DFT results

Cu3(SeO3)2Br2 (C2/m, no. 12); r²SCAN+rVV10; mean phonon frequency (Cu): 193 cm-1; mean phonon frequency (Se): 243 cm-1; mean phonon frequency (Br): 94 cm-1; mean phonon frequency (O): 453 cm-1
aluminum monoxycarbide (I-42d, no. 122); DFT-r2SCAN; mean phonon frequency (Al): 384 cm-1; mean phonon frequency (C): 700 cm-1; mean phonon frequency (O): 434 cm-1